Calculated properties

Task: estimate the PBE+U result for nickel orthosilicate (Ni₂SiO₄) (space group Fd-3m).
Answer: calculated least direct gap 3.59 eV

Task: estimate the PBE+D3 result for Sb2O5 (space group C2/c).
Answer: calculated least direct gap 0.72 eV